DFT results

- interstitial hydrogen near the interface between Si4O5N2 and Si(001), 0.5 Å into Si, measured from interface 2, 1 N bonds (q = +1), 1 Si bonds (q = -1): HSE06 hybrid DFT (remark: one site in one model; one charge is only metastable; its depth differs with its charge; this method missed its lab check; includes rebonding) energy level above the valence band of silicon for a vertical change of charge state from 0 to +1 0.34 eV, E_relax after vertical transition (0 → +1) 1.17 eV, configuration-coordinate difference ΔQ between the +1 and 0 charge states 6.6 amu^½ Å
- Si dangling bond (backed by two Si and one O) near the interface of SiO2 on Si(001) under 1.5% biaxial compression, Si side of interface 2, d = 0.8 Å: HSE06 hybrid DFT (remark: one site in one model; one charge is only metastable; this method failed its lab check) energy level above the valence band of silicon for a vertical change of charge state from -1 to 0 0.79 eV, E_relax after vertical transition (-1 → 0) 0.36 eV, configuration-coordinate difference ΔQ between the 0 and -1 charge states 6.2 amu^½ Å
- trivalent Si center back-bonded to two Si atoms and one O atom near the Si(001)/HfSiO4 interface, bottom interface Si(001)/HfSiO4, no. 2, 0.6 Å on the Si side: HSE06 hybrid DFT (remark: one site in one model; this method failed its lab check; includes rebonding) energy level above the valence band of silicon for a vertical change of charge state from +1 to 0 0.85 eV, E_relax after vertical transition (+1 → 0) 0.48 eV, energy level above the valence band of silicon for a vertical change of charge state from 0 to +1 -0.15 eV, E_relax after vertical transition (0 → +1) 0.52 eV, configuration-coordinate difference ΔQ between the +1 and 0 charge states 3.3 amu^½ Å
- HfO2/Si(001) interface with a nearby oxygen vacancy, 1.0 Å into the amorphous HfO2 from interface 2, the lower (001) face of Si against HfO2, at a site bonded to 1 Hf + 1 Si: HSE06 hybrid DFT (remark: one site in one model; this method missed its lab check; includes rebonding) energy level above the valence band of silicon for a vertical change of charge state from +1 to 0 0.82 eV, E_relax after vertical transition (+1 → 0) 0.78 eV, configuration-coordinate difference ΔQ between the +1 and 0 charge states 5.0 amu^½ Å
- a Si dangling bond (backed by two Si and one O) near the interface of ZrO2/SiO2 on Si(001), 0.6 Å into the Si from interface 1, the upper (001) face of Si against SiO2: HSE06 hybrid DFT (remark: one site in one model; this method failed its lab check) energy level above the valence band of silicon for a vertical change of charge state from +1 to 0 0.82 eV, E_relax after vertical transition (+1 → 0) 0.40 eV, energy level above the valence band of silicon for a vertical change of charge state from 0 to +1 -0.06 eV, E_relax after vertical transition (0 → +1) 0.47 eV, configuration-coordinate difference ΔQ between the +1 and 0 charge states 2.8 amu^½ Å
- interstitial hydrogen near the interface between Si3N4 and Si(001), z = 1.3 Å into a-Si3N4 (z = 0 at interface 2), nearest bonded atoms 1 N at q = +1 and 1 Si at q = -1: HSE06 hybrid DFT (remark: one site in one model; one charge is only metastable; a lower state of another sort isn't counted; the defect moves or rebonds away from this site; this method missed its lab check; includes rebonding) energy level above the valence band of silicon for a vertical change of charge state from 0 to +1 0.06 eV, E_relax after vertical transition (0 → +1) 2.72 eV, configuration-coordinate difference ΔQ between the +1 and 0 charge states 9.2 amu^½ Å
- Si2N2O/Si(001) interface with a nearby nitrogen vacancy, layer: amorphous Si2N2O, distance from interface 2: 4.6 Å, bonded atoms: 3 Si: HSE06 hybrid DFT (remark: one site in one model; a metastable level; this method missed its lab check; includes rebonding) energy level above the valence band of silicon for a vertical change of charge state from -1 to 0 -0.15 eV, E_relax after vertical transition (-1 → 0) 0.98 eV, configuration-coordinate difference ΔQ between the 0 and -1 charge states 7.1 amu^½ Å
- trivalent Si center back-bonded to two Si atoms and one O atom near the Si(001)/Al2O3 interface, bottom interface Si(001)/Al2O3, no. 2, 0.6 Å on the Si side: HSE06 hybrid DFT (remark: one site in one model; this method failed its lab check) energy level above the valence band of silicon for a vertical change of charge state from +1 to 0 0.78 eV, E_relax after vertical transition (+1 → 0) 0.47 eV, energy level above the valence band of silicon for a vertical change of charge state from 0 to +1 -0.09 eV, E_relax after vertical transition (0 → +1) 0.39 eV, configuration-coordinate difference ΔQ between the +1 and 0 charge states 3.1 amu^½ Å